Task: estimate the rev-vdW-DF2 result for an ordered monolayer of the thiol C10H5F17S (R-SH → RS* + ½ H2, R = 1H,1H,2H,2H-perfluorodecyl) on clean rhenium (0001) surface (3.05 × 10¹⁴ molecules/cm², 1 per cell).
Answer: N_gauche in the tails 0 per cell, average number of bonds to the surface 3 per molecule and average length of the bonds between the molecule's sulfur and surface rhenium 2.39 Å

Task: estimate the rev-vdW-DF2 result for an ordered monolayer of the phosphonic acid C10H6F17O3P (R-PO(OH)2 → RPO3H* + ½ H2, R = 1H,1H,2H,2H-perfluorodecyl) on clean palladium (111) surface (2.54 × 10¹⁴ molecules/cm², 1 per cell) (remark: r2SCAN+rVV10's magnetism here may be an artefact; without spin, though the layer may be magnetic).
Answer: N_gauche in the tails 0 per cell, average number of bonds to the surface 2 per molecule and average length of the bonds between the molecule's oxygen and surface palladium 2.13 Å

Task: estimate the rev-vdW-DF2 result for an ordered monolayer of the phosphonic acid C6H6F9O3P (R-PO(OH)2 → RPO3H* + H*, R = 1H,1H,2H,2H-perfluorohexyl, H* on a surface anion) on clean wz-ZnO(10-10) surface (2.39 × 10¹⁴ molecules/cm², 2 per cell).
Answer: N_gauche in the tails 0 per cell, average number of bonds to the surface 2 per molecule and average length of the bonds between the molecule's oxygen and surface zinc 1.96 Å

Task: estimate the rev-vdW-DF2 result for an ordered monolayer of the carboxylic acid C5H10O2 (R-COOH → RCOO* + H*, R = butyl, H* on a surface anion) on adsorbate-free AlN(10-10) (4.32 × 10¹⁴ molecules/cm², 2 per cell).
Answer: N_gauche in the tails 0 per cell, average number of bonds to the surface 1.5 per molecule and average length of the bonds between the molecule's oxygen and surface aluminum 1.84 Å

Q: What does rev-vdW-DF2 give for an ordered monolayer of the sulfonic acid C18H38O3S (R-SO3H → RSO3* + H*, R = octadecyl, H* on a surface anion) on clean rutile SnO2 (110) surface (4.66 × 10¹⁴ molecules/cm², 2 per cell) (remark: sensitive to the slab's thickness; not every molecule is bonded to the surface)?
A: The N_gauche in the tails is 0 per cell, the average number of bonds to the surface is 1 per molecule and the average length of the bonds between the molecule's oxygen and surface tin is 2.16 Å.

Task: estimate the rev-vdW-DF2 result for an ordered monolayer of the carboxylic acid C9H18O2 (R-COOH → RCOO* + H*, R = octyl, H* on a surface anion) on bare GaN(10-10) (2.43 molecules per nm², 2 per cell).
Answer: N_gauche in the tails 0 per cell, average number of bonds to the surface 2 per molecule and average length of the bonds between the molecule's oxygen and surface gallium 1.99 Å

Q: What does rev-vdW-DF2 give for an ordered monolayer of the aminosilane C15H33NSi (O-H* + R-SiMe2(NMe2) → O-SiMe2R* + HNMe2, R = undec-10-enyl) on hydroxylated α-Al2O3(0001), with 15.3 bridging OH per nm² (3.41 molecules per nm², 2 per cell)?
A: The N_gauche in the tails is 0 per cell, the average number of bonds to the surface is 1 per molecule and the average length of the bonds between the molecule's silicon and surface oxygen is 1.68 Å.

Task: estimate the rev-vdW-DF2 result for an ordered monolayer of the sulfonic acid C8H18O3S (R-SO3H → RSO3* + ½ H2, R = octyl) on clean tantalum (110) surface (4.35 × 10¹⁴ molecules/cm², 1 per cell).
Answer: N_gauche in the tails 0 per cell, average number of bonds to the surface 3 per molecule and average length of the bonds between the molecule's oxygen and surface tantalum 2.27 Å